First-principles data

We ran derived from HSE06, and from the study of self-trapping (r2SCAN+rVV10, with the carrier's self-interaction removed), with any spin-orbit correction on Ba3OTe2 (Pnma) and found that its computed bandgap with any SOC correction, minus the depth of the hole polaron level is 1.82 eV. We ran derived from HSE06, and from the study of self-trapping (r2SCAN, with the carrier's self-interaction removed), with any spin-orbit correction on GaOF (P41212) and found that its computed bandgap with any SOC correction, minus the depth of the hole polaron level is 2.35 eV. When monoclinic Y3BiS6 (P21/m) is calculated with derived from HSE06, and from the study of self-trapping (r2SCAN, with the carrier's self-interaction removed), with any spin-orbit correction, the computed bandgap with any SOC correction, minus the depth of the hole polaron level is 1.13 eV. When rhombohedral Ba2NF (R-3m) is calculated with derived from HSE06, and from the study of self-trapping (r2SCAN, with the carrier's self-interaction removed), with any spin-orbit correction, the computed bandgap with any SOC correction, minus the depth of the hole polaron level is 0.98 eV. When Sr2PbO4 (Pbam) is calculated with derived from HSE06, and from the study of self-trapping (r2SCAN+rVV10, with the carrier's self-interaction removed), with any spin-orbit correction, the computed bandgap with any SOC correction, minus the depth of the hole polaron level is 1.37 eV. When monoclinic GaAlS3 (Cc) is calculated with derived from HSE06, and from the study of self-trapping (r2SCAN, with the carrier's self-interaction removed), with any spin-orbit correction, the computed bandgap with any SOC correction, minus the depth of the hole polaron level is 2.64 eV. We ran derived from HSE06, and from the study of self-trapping (r2SCAN+rVV10, with the carrier's self-interaction removed), with any spin-orbit correction on orthorhombic In4SeS5 (Pmmn) and found that its computed bandgap with any SOC correction, minus the depth of the hole polaron level is 0.44 eV. When monoclinic CaBi2O4 (C2/c) is calculated with derived from HSE06, and from the study of self-trapping (r2SCAN, with the carrier's self-interaction removed), with any spin-orbit correction, the computed bandgap with any SOC correction, minus the depth of the hole polaron level is 2.13 eV. When monoclinic Sr2InTaO6 (P21/c) is calculated with derived from HSE06, and from the study of self-trapping (r2SCAN, with the carrier's self-interaction removed), with any spin-orbit correction, the computed bandgap with any SOC correction, minus the depth of the hole polaron level is 4.14 eV. We ran derived from HSE06, and from the study of self-trapping (r2SCAN, with the carrier's self-interaction removed), with any spin-orbit correction on rhombohedral magnesium carbodiimide (R-3m) and found that its computed bandgap with any SOC correction, minus the depth of the hole polaron level is 3.74 eV. We ran derived from HSE06, and from the study of self-trapping (r2SCAN, with the carrier's self-interaction removed), with any spin-orbit correction on BaW2O6 (C2/m) and found that its computed bandgap with any SOC correction, minus the depth of the hole polaron level is 0.97 eV. When orthorhombic Mg2InPN4 (Pmn21) is calculated with derived from HSE06, and from the study of self-trapping (r2SCAN, with the carrier's self-interaction removed), with any spin-orbit correction, the computed bandgap with any SOC correction, minus the depth of the hole polaron level is 2.65 eV.